First-principles data

DFT (LDA) gives KV2Br2Cl4 [C2] (remark: doubtful: it includes the strain energy of another functional's geometry) a KV2Cl6–KV2Br6 mixing energy (P-31m endmembers as reference) of 0.035 meV per atom.